ordered NaBr$_{0.5}$Cl$_{0.5}$ (#123) was studied in PET-OMAD-S (machine-learned potential), where its excess enthalpy over a mechanical mixture of Fm$\bar{3}$m NaCl and Fm$\bar{3}$m NaBr equals 11.22 meV/atom.